Simulation summary

alpha-quartz SiO2 (P3221), C on O's site, charge 0, spin 1, about C1 symmetry, nucleus: O with 2 Si at 1.60 to 1.61 Å, 2.77 Å from the atom with the most spin by PBEsol on HSE06 geometries => isotropic hyperfine parameter a for ¹⁷O -5.10 MHz, ¹⁷O dipolar hyperfine coupling T (A∥ = a_iso + 2T) -1.95 MHz, eQV_zz/h at the ¹⁷O nucleus -4.72 MHz, ∫(ρ↑ − ρ↓) dV over the atom's Voronoi cell 0.029 electrons